{"formula": "CC(CF3)O/Ir(211) adsorption system", "xc": "rev-vdW-DF2", "shortest C-Ir distance (adsorbate C, surface Ir) [Å]": 2.03, "shortest O-Ir distance (adsorbate O, surface Ir) [Å]": 2.00, "longest intra-adsorbate C-C bond length [Å]": 1.53, "intramolecular C–O bond length of the adsorbed species [Å]": 1.37, "intramolecular C–F bond length of the adsorbed species [Å]": 1.35}